First-principles data

PBEsol at r2SCAN's lattice run on 4H-silicon carbide (space group P63mc), B at the Si position adjacent to a C self-interstitial, 4H, q = -1, Cs symmetry finished: minimum B-C bond distance at the defect site = 1.490 Å